| Formula | Symmetry | Method | Formation enthalpy [eV per atom] |
|---|---|---|---|
| monoclinic B₂O₂NH | P2₁ | hybrid DFT (HSE06) | -1.73 |